First-principles data

Within DFT (PBEsol), ordered PtI0.5Br1.5 in P1 is found to have an electron effective mass of 0.68 electron masses.
Within HSE12s, Pt2ZnB in Imma is found to have a volume of 14.0 Å³ per atom.